[r²SCAN] Ba2CaTaO6(010) surface (C2/m, no. 12), 5.9 Å film (remark: doubtful: it includes the strain energy of another functional's geometry): specific surface energy = 1.08 J/m^2
[MEAM (force field)] Mn2Fe3Ni2 (C2/m), (100) surface, 14.8 Å film (remark: not the ground state): specific surface energy = 1.94 J/m^2
[PBEsol] LaNiBi(110) surface (F-43m, no. 216), 7.0 Å film: specific surface energy = 1.06 J/m^2
[r²SCAN] Hf2CBi(11-20) surface (P63/mmc, no. 194), 3.4 Å film: specific surface energy = 1.26 J/m^2
[LDA] L12 Fe3Pt (Pm-3m), (311) surface, 6.6 Å film (remark: doubtful: it includes the strain energy of another functional's geometry): specific surface energy = 3.01 J/m^2
[vdW-DF3-opt2] Ta3W3Mo2(100) surface (Immm, no. 71), 8.0 Å film (remark: doubtful: it includes the strain energy of another functional's geometry): specific surface energy = 3.86 J/m^2
[PBEsol] HfZrAsP(11-20) surface (P-3m1, no. 164), 9.2 Å film: specific surface energy = 1.91 J/m^2
[PBEsol] Sc4PdNi2Zn(10-10) surface (R-3m, no. 166), 3.9 Å film: specific surface energy = 1.53 J/m^2
[EAM (force field)] FePt2Ni6 (C2/m), (001) surface, 21.6 Å film: specific surface energy = 3.17 J/m^2
[BLYP] CaAg4Zn2(101) surface (I4/mmm, no. 139), 12.5 Å film (remark: doubtful: it includes the strain energy of another functional's geometry): specific surface energy = 0.45 J/m^2
[r²SCAN] Mg2ZnSSe2(100) surface (Cmc21, no. 36), 6.2 Å film: specific surface energy = 0.58 J/m^2
[PBEsol] Ag2Cu3 (P4/nmm), (110) surface, 8.1 Å film: specific surface energy = 1.40 J/m^2
[PBEsol] IrCo2(001) surface (C2/m, no. 12), 5.8 Å film: specific surface energy = 2.69 J/m^2
[BLYP+D3] K2CdSbH(010) surface (P21/m, no. 11), 7.2 Å film (remark: doubtful: it includes the strain energy of another functional's geometry): specific surface energy = 0.46 J/m^2
[r2SCAN+rVV10] GeO2 (Pna21), (010) surface, 14.3 Å film: specific surface energy = 1.73 J/m^2
[PBEsol] SrPdIn(10-10) surface (P-62m, no. 189), 19.6 Å film: specific surface energy = 0.84 J/m^2
[r2SCAN+rVV10] MgTi(101) surface (P4/nmm, no. 129), 16.4 Å film: specific surface energy = 1.61 J/m^2
[PET-MAD-S 1.6 (machine-learned potential)] Cu2Al(10-10) surface (P-3m1, no. 164), 10.7 Å film (remark: doubtful: the cell's symmetry or starting geometry may have kept it from a lower structure): specific surface energy = 1.78 J/m^2
[PET-OMat-S (machine-learned potential)] orthorhombic CsAgCl2(001) surface, 5.5 Å film: specific surface energy = 0.10 J/m^2
[r²SCAN] MnZn2N3(100) surface (Cmc21, no. 36), 4.7 Å film (remark: not the ground state): specific surface energy = 1.27 J/m^2
[PET-OMAD-S (machine-learned potential)] Sc2Ru3In (Cmmm), (100) surface, 8.8 Å film: specific surface energy = 1.95 J/m^2
[r²SCAN] RuPtNi2Al2(110) surface (P4mm, no. 99), 9.9 Å film: specific surface energy = 1.97 J/m^2
[r²SCAN] YGe (Pnma), (100) surface, 11.8 Å film: specific surface energy = 1.64 J/m^2
[PBEsol] CdZn4SSe4(100) surface (I-4m2, no. 119), 6.0 Å film: specific surface energy = 0.44 J/m^2